DFT results

Calculations on CH3CH(CH3)NCHCH3 adsorbed on Ni/Si-terminated NiSi(010) (axes b < a < c) with RPBE//rev-vdW-DF2 (remark: the same calculation in rev-vdW-DF2 missed its lab check on binding energies) yield a harmonic Gibbs free energy of adsorption at 10 Pa and 200 °C of 0.69 eV, a harmonic Gibbs free energy of adsorption at 10 Pa and 300 °C of 0.99 eV and a harmonic Gibbs free energy of adsorption at 10 Pa and 400 °C of 1.29 eV. Calculations on adsorbed CH₃N(CH₃)CH₂CHCH₂ on Al-terminated Ni₂Al₃(10-11) with r2SCAN+rVV10//rev-vdW-DF2 (remark: the same calculation in rev-vdW-DF2 missed its lab check on binding energies) yield a harmonic Gibbs free energy of adsorption at 10 Pa and 200 °C of -1.27 eV, a harmonic Gibbs free energy of adsorption at 10 Pa and 300 °C of -0.95 eV and a harmonic Gibbs free energy of adsorption at 10 Pa and 400 °C of -0.64 eV. Calculations on adsorbed BF₃ on Pt(111) with r2SCAN+rVV10//rev-vdW-DF2 (remark: the same calculation in rev-vdW-DF2 missed its lab check on binding energies) yield a harmonic Gibbs free energy of adsorption at 10 Pa and 200 °C of 0.71 eV, a harmonic Gibbs free energy of adsorption at 10 Pa and 300 °C of 0.91 eV and a harmonic Gibbs free energy of adsorption at 10 Pa and 400 °C of 1.11 eV. Calculations on cyclic CH₂CH₂CH₂CHCH adsorbed on Al-terminated NiAl(100) with RPBE//rev-vdW-DF2 (remark: the same calculation in rev-vdW-DF2 missed its lab check on binding energies) yield a harmonic Gibbs free energy of adsorption at 10 Pa and 200 °C of 0.46 eV, a harmonic Gibbs free energy of adsorption at 10 Pa and 300 °C of 0.74 eV and a harmonic Gibbs free energy of adsorption at 10 Pa and 400 °C of 1.01 eV. With optB88-vdW//rev-vdW-DF2, we obtain for adsorbed AlI₃ on the Al/Cu-terminated (001) facet of the η2 phase of CuAl (lattice parameters a > c > b) (remark: the same calculation in rev-vdW-DF2 missed its lab check on binding energies) a harmonic Gibbs free energy of adsorption at 10 Pa and 200 °C of -1.26 eV, a harmonic Gibbs free energy of adsorption at 10 Pa and 300 °C of -0.99 eV and a harmonic Gibbs free energy of adsorption at 10 Pa and 400 °C of -0.73 eV. With rev-vdW-DF2, we obtain for the SiH₄–TiSi₂(131) adsorption system (Strukturbericht C54 substrate, Si/Ti termination, Miller indices in the a < b < c setting) (remark: this method missed its lab check on binding energies; some starts fell apart, so it may be short-lived) a harmonic Gibbs free energy of adsorption at 10 Pa and 200 °C of 0.03 eV, a harmonic Gibbs free energy of adsorption at 10 Pa and 300 °C of 0.26 eV and a harmonic Gibbs free energy of adsorption at 10 Pa and 400 °C of 0.49 eV. With optB88-vdW//rev-vdW-DF2, we obtain for Co(CO)₃(NO) adsorbed on CoSi₂(110) exposing both Co and Si atoms (remark: the same calculation in rev-vdW-DF2 missed its lab check on binding energies; a bond is so stretched that an adsorbate may be little more than its pieces; a ligand is bound by another atom than usual) a harmonic Gibbs free energy of adsorption at 10 Pa and 200 °C of -0.92 eV, a harmonic Gibbs free energy of adsorption at 10 Pa and 300 °C of -0.62 eV and a harmonic Gibbs free energy of adsorption at 10 Pa and 400 °C of -0.32 eV. With rev-vdW-DF2, we obtain for adsorbed CH₃CHCH₂ on Rh(100) (remark: this method missed its lab check on binding energies) a harmonic Gibbs free energy of adsorption at 10 Pa and 200 °C of -0.20 eV, a harmonic Gibbs free energy of adsorption at 10 Pa and 300 °C of 0.06 eV and a harmonic Gibbs free energy of adsorption at 10 Pa and 400 °C of 0.32 eV. Calculations on Al(N(CH3)2)2(Me-amd) adsorbed on Al/Ir-terminated IrAl(110) (Me-amd: N,N'-dimethylacetamidinate) with optB88-vdW//rev-vdW-DF2 (remark: the same calculation in rev-vdW-DF2 missed its lab check on binding energies) yield a harmonic Gibbs free energy of adsorption at 10 Pa and 400 °C of -0.31 eV. Calculations on adsorbed SiFI₃ on Si-terminated Mo₅Si₃(110) with r2SCAN+rVV10//rev-vdW-DF2 (remark: the same calculation in rev-vdW-DF2 missed its lab check on binding energies) yield a harmonic Gibbs free energy of adsorption at 10 Pa and 200 °C of 0.56 eV, a harmonic Gibbs free energy of adsorption at 10 Pa and 300 °C of 0.83 eV and a harmonic Gibbs free energy of adsorption at 10 Pa and 400 °C of 1.09 eV. With r2SCAN+rVV10//rev-vdW-DF2, we obtain for CH₃CH(CH₃)NC(CH₃)NC(CH₃)CH₃ on Al/Cu-terminated θ-CuAl₂(101) (remark: the same calculation in rev-vdW-DF2 missed its lab check on binding energies) a harmonic Gibbs free energy of adsorption at 10 Pa and 200 °C of -0.96 eV, a harmonic Gibbs free energy of adsorption at 10 Pa and 300 °C of -0.63 eV and a harmonic Gibbs free energy of adsorption at 10 Pa and 400 °C of -0.30 eV. With optB88-vdW//rev-vdW-DF2, we obtain for Al(CH3O)(CH3)2 adsorbed on Al-terminated D023-ZrAl3(110) (remark: the same calculation in rev-vdW-DF2 missed its lab check on binding energies; some starts fell apart, so it may be short-lived) a harmonic Gibbs free energy of adsorption at 10 Pa and 200 °C of -0.48 eV, a harmonic Gibbs free energy of adsorption at 10 Pa and 300 °C of -0.18 eV and a harmonic Gibbs free energy of adsorption at 10 Pa and 400 °C of 0.11 eV.